formula; space group; functional; result
ordered In0.75Ga0.25N; Cm, no. 8; DFT-r2SCAN; "rms atomic displacement of indium per Cartesian direction at 298 K 0.070 Å; rms atomic displacement of gallium per Cartesian direction at 298 K 0.068 Å; rms atomic displacement of nitrogen per Cartesian direction at 298 K 0.074 Å"
half-Heusler yttrium platinum antimonide; -; DFT-HSE06; "ε∞ 15.7; refractive index n 3.97; birefringence 0.000; R (below Eg) 0.357; clamped-ion polarisability 14.2 Å³ per formula unit"
Zr2InC MAX phase; P63/mmc; DFT-r2SCAN; "temperature coefficient of resistivity at room temperature 0.39 % per K; electrical resistivity at 77 K 2.0 μΩ-cm; 8 nm wire resistivity at room temperature along the best of three axes 21 μΩ-cm; current-weighted average electron MFP ⟨ℓ⟩ at room temperature 14 nm; τ_Drude (300 K) 22 fs; electronic heat conductivity λe at room temperature by the Wiedemann–Franz–Lorenz law 48 W/mK"
Cu2Sc2O5; Pna2_1, no. 33; DFT-r2SCAN; "average vibrational frequency of the copper atoms 205 1/cm; average vibrational frequency of the scandium atoms 265 1/cm; average vibrational frequency of the oxygen atoms 429 1/cm"